Computed values

- cubic Cs$_2$RbScF$_6$ in Fm-3m, #225: GGA-PBEsol (remark: doubtful: the cell and its end members may not have kept one structure) E$_{mix}$ (ref. Cs$_3$ScF$_6$ and Rb$_3$ScF$_6$, both Fm-3m) -33.81 meV atom⁻¹
- CsRb2ScF6 in Fm-3m: rSCAN (remark: doubtful: it includes the strain energy of another functional's geometry) E$_{mix}$ (ref. Cs$_3$ScF$_6$ and Rb$_3$ScF$_6$, both Fm-3m) 52.95 meV atom⁻¹